Calculated properties

According to LAK on r²SCAN geometries, an O atom (bonded to 1 Ga and 2 Zn; 3.39 Å from the defect) at an O vacancy holding one H (charge +1; as H on metal; the missing O was bonded to 2 Ga and 1 Zn; nearest metals Ga at 1.8 Å, Ga at 1.9 Å, Zn at 2.6 Å, Zn at 3.0 Å and Zn at 3.2 Å) in underdense amorphous InGaZnO4 of density 5.24 g/cm³ (remark: such values missed their lab check; a learned potential made the glass) has a ¹⁷O quadrupole coupling constant (C_Q) of 4.44 MHz. At the r²SCAN level, an O atom (bonded to 3 Ga; 2.39 Å from the defect) at an O vacancy holding one H (charge +1; as H on metal; the missing O was bonded to 4 Ga; nearest metals Ga at 1.8 Å, Ga at 2.1 Å, Ga at 2.2 Å, Ga at 2.3 Å and Ga at 3.4 Å) in Ga2O3 (amorphous) (remark: such values missed their lab check; a learned potential made the glass) shows a ¹⁷O quadrupole coupling constant (C_Q) of 5.33 MHz and a quadrupolar asymmetry of 0.68. At the HSE06 on r²SCAN geometries level, an O atom (bonded to 2 In and 1 Ga; 3.51 Å from the defect) at an O vacancy (charge +2; the missing O was bonded to 4 In; nearest metals In at 2.1 Å, In at 2.5 Å, In at 2.6 Å, In at 2.7 Å and Zn at 3.6 Å) in amorphous mixed oxide of indium, gallium and zinc in the atomic proportions 2:1:1 (remark: such values missed their lab check; a learned potential made the glass) shows a ¹⁷O quadrupole coupling constant (C_Q) of 3.86 MHz. According to HSE06 on r²SCAN geometries, an O atom (bonded to 3 Ga at 1.83 to 2.07 Å) in amorphous mixed oxide of indium, gallium and zinc in the atomic proportions 1:3:2 (non-defective cell, melt-quench realization 1) (remark: such values missed their lab check; a learned potential made the glass) has a ¹⁷O quadrupole coupling constant (C_Q) of 5.58 MHz. According to LAK on r²SCAN geometries, an O atom (bonded to 2 In and 1 Ga; 1.52 Å from the defect) at interstitial H (charge -1; as a hydroxyl; nearest metals In at 2.6 Å, In at 2.6 Å, Zn at 2.7 Å, In at 2.8 Å and In at 2.8 Å) in amorphous mixed oxide of indium, gallium and zinc in the atomic proportions 4:1:1 (remark: such values missed their lab check; a learned potential made the glass; metals trap two of the electrons, and in HSE06 such forms are almost never as stable as charge +1) has a ¹⁷O quadrupole coupling constant (C_Q) of 3.31 MHz. According to r²SCAN, an O atom (bonded to 2 In and 2 Ga; 3.55 Å from the defect) at an O vacancy (charge +2; the missing O was bonded to 1 In, 1 Ga and 2 Zn; nearest metals Zn at 2.6 Å, Zn at 2.9 Å, Ga at 3.1 Å, In at 3.1 Å and In at 3.4 Å) in amorphous mixed oxide of indium, gallium and zinc in the atomic proportions 3:1:2 (remark: such values missed their lab check; a learned potential made the glass; includes a lasting rearrangement of the glass) has a ¹⁷O quadrupole coupling constant (C_Q) of 3.29 MHz and a quadrupolar asymmetry of 0.62. According to r²SCAN, an O atom (bonded to 3 In and 1 Zn; 2.89 Å from the defect) at an O vacancy holding two H (charge 0; as two H on metals; the missing O was bonded to 1 In and 2 Zn; nearest metals Zn at 2.2 Å, In at 2.2 Å, Zn at 2.4 Å, In at 2.9 Å and Zn at 3.2 Å) in amorphous mixed oxide of indium, gallium and zinc in the atomic proportions 2:1:3 (remark: such values missed their lab check; a learned potential made the glass) has a ¹⁷O quadrupole coupling constant (C_Q) of 2.92 MHz and a quadrupolar asymmetry of 0.49.